Calculated properties

Q: What does HSE06-D3(BJ)//r²SCAN+rVV10 give for the reaction Si-H* + SiHCl3 → Si-SiCl3* + H2 on Si(110) covered by a monolayer of hydrogen (one atom bound to each uppermost Si) (surface cell area 1.25 nm²) (remark: r2SCAN+rVV10 missed its lab check on barriers)?
A: The barrier height measured from the adsorbed state is 2.46 eV and the TS energy relative to separated reactants is 2.06 eV.

Task: estimate the rev-vdW-DF2//r²SCAN+rVV10 result for the reaction OH* + pyrrole → NC4H4* + H2O on OH-terminated amorphous SiO2 (4.1 OH nm⁻²) (surface cell area 1.45 nm²) (remark: r2SCAN+rVV10 missed its lab check on barriers; an approximate top, which may be no true saddle; one patch of a glass that a learned potential made; the adsorbed and transition states count from slightly different forms of the surface; the slab has a lower form).
Answer: barrier height measured from the adsorbed state 1.68 eV

Q: What does rev-vdW-DF2//r²SCAN+rVV10 give for the reaction SiMe3(NMe2) → SiMe3* + NMe2* (SiMe3(NMe2) = (dimethylamino)trimethylsilane) on bare Ir(111) (1.02 nm² cell) (remark: r2SCAN+rVV10 missed its lab check on barriers; a structure isn't fully relaxed)?
A: The barrier height measured from the adsorbed state is 1.05 eV and the TS energy relative to separated reactants is -0.03 eV.

Task: estimate the r²SCAN+rVV10 result for the etch step *Ga + *AsH + HF(g) + HF(g) → *Ga-F + *AsH-H + HF(g) (HF splitting its H-F bond over Ga and AsH, with a second HF as the proton's relay) on GaAs(110), with one OH on each top Ga and one H on each top As (1.35 nm² supercell) (remark: not checked against measurements; the surface is metastable, as it has a lower form).
Answer: barrier height measured from the adsorbed state 2.49 eV, TS energy relative to separated reactants 0.63 eV and Ea,rev (from an intermediate) 0.97 eV

Q: What does optB88-vdW//r²SCAN+rVV10 give for the reaction MoF6 → MoF5* + F* on clean (100) surface of TiN (surface cell area 1.16 nm²) (remark: r2SCAN+rVV10 missed its lab check on barriers; a structure isn't fully relaxed; the path was followed in a higher electronic state)?
A: The barrier height measured from the adsorbed state is 0.38 eV and the TS energy relative to separated reactants is -3.96 eV.

Task: estimate the rev-vdW-DF2//r²SCAN+rVV10 result for the etch step *Ga + *OH + HF(g) + H2O(g) → *Ga-F + H2O(g) + H2O(g) (HF turning OH into H2O, with H2O as the proton's relay) on slab of GaN(10-10) with one OH adsorbed at each top-layer Ga site and one H at each top-layer N site (cell area 0.99 nm²) (remark: not checked against measurements).
Answer: barrier height ΔE‡ above the adsorbed pre-reaction complex 0.28 eV, barrier height relative to the separated reactants -0.96 eV, transition-state energy relative to the adsorbed products 0.25 eV and ΔE_overall (maximum of later-state minus earlier-state energy, incl. desorption) 1.02 eV

Q: What does RPBE//r²SCAN+rVV10 give for the etch step (*Ge)(*GeH)2GeH + H2O(g) → (*GeH)2GeH(OH) + *GeH (H2O breaking the Ge-Ge back bond) on H-Ge(110) surface with each top Ge atom singly terminated (cell area 1.36 nm²) (remark: r2SCAN+rVV10 missed its lab check on barriers; a higher saddle may lie on the way; the saddle covers only a later part of the step)?
A: The barrier height ΔE‡ above the adsorbed pre-reaction complex is 1.46 eV, the barrier height relative to the separated reactants is 1.50 eV and the overall Ea (max. rise from any state to a later state) is 1.50 eV.

Task: estimate the HSE06-D3(BJ)//r²SCAN+rVV10 result for the reaction P (second layer) + Si (top layer) → P (top layer) + Si (second layer) (direct exchange between the top two layers; the two bonded atoms swap places directly, with no adatom or vacancy to help) on clean Si(001)-(2×1) surface, εxx = εyy = +1.5% (2.44 nm² supercell) (remark: not checked against measurements; a bare dimer is flat rather than buckled in some state; a higher saddle may lie on the way; its electronic state is in doubt; on this stretched face a flat dimer may be lower).
Answer: E_act 1.61 eV, energy barrier of the reverse step 2.31 eV and energetic span of the reaction path (largest rise from any state to a later one) 1.63 eV

Q: What does r²SCAN+rVV10 give for the reaction C2H3O2* + H2 → AcOH + H* at a full inhibitor layer of acetic acid (bound by AcOH → C2H3O2* + ½ H2; 7.4 per nm²) on bare W(110) (1.48 nm² cell) (remark: this method missed its lab check on layers' densities and losses)?
A: The barrier height measured from the adsorbed state is 1.66 eV, the TS energy relative to separated reactants is 1.62 eV, the largest step barrier relative to a minimum on the path is 1.72 eV, the energy of the adsorbed products relative to the separated reactants is 0.85 eV, the E(separated products) − E(separated reactants) is 1.76 eV and the by-product desorption energy is 0.91 eV.

Q: What does rev-vdW-DF2//r²SCAN+rVV10 give for the reaction TiBr4 → TiBr3* + Br* on pristine Cu(111) (surface cell area 0.88 nm²) (remark: r2SCAN+rVV10 missed its lab check on barriers; a lower path may exist; a structure isn't fully relaxed)?
A: The barrier height measured from the adsorbed state is 0.13 eV and the TS energy relative to separated reactants is -1.18 eV.

Task: estimate the ωB97M-V//r²SCAN+rVV10 result for the reaction NH2* + Hhfac → hfac* + NH3 (Hhfac = hexafluoroacetylacetone (enol)) on amorphous Si3N4 surface with 4.3 NH2 nm⁻² and 4.3 NH nm⁻² (surface cell area 1.16 nm²) (remark: r2SCAN+rVV10 missed its lab check on barriers; a lower path may exist; its edge-sharing tetrahedra may be unusually reactive; one patch of a glass that a learned potential made; the slab has a lower form).
Answer: barrier height measured from the adsorbed state 0.73 eV and TS energy relative to separated reactants -0.14 eV

Task: estimate the optB88-vdW//r²SCAN+rVV10 result for the reaction C5H9O* → C4H9* + CO* at a full inhibitor layer of pivalic acid (bound by tBuCOOH → C5H9O* + O* + ½ H2; 2.6 per nm²) on bare Mo(110) (1.54 nm² cell) (remark: r2SCAN+rVV10 missed its lab check on layers' densities and losses).
Answer: ΔE‡ 1.77 eV